Q: What does r2SCAN (VASP, relaxed) give for B migrating along the Si⁰–Si³⁺–O path at the Si(110)/SiO2 interface (model A, entry 34, Si–Si distance 2.42 Å, Si–O–Si angle 143°) under -1.2% strain?
A: The energy change in the hop is 0.237 eV and the migration barrier is 1.85 eV.

Task: estimate the PET-MAD (a learned potential) result for S hopping along Si¹⁺-Si³⁺-O at a Si(001)/SiO2 interface, model A (entry 48: Si-Si 2.38 Å, Si-O-Si 147°).
Answer: energy change in the hop 3.57 eV and migration barrier 4.25 eV

Task: estimate the HSE06 result for C migration along the Si⁰–Si³⁺–O path at the Si(110)/SiO2 interface (model A, entry 62, Si–Si = 2.34 Å, Si–O–Si = 150°).
Answer: energy change in the hop 4.00 eV and migration barrier 4.24 eV

Task: estimate the PET-MAD (a learned potential) result for phosphorus hopping along O-Si⁴⁺-O at the -3.1%-strained Si(111)/SiO2 interface (model A, around site 20, Si-O-Si bond angles of 140° and 120°).
Answer: energy change in the hop 0.340 eV and migration barrier 2.22 eV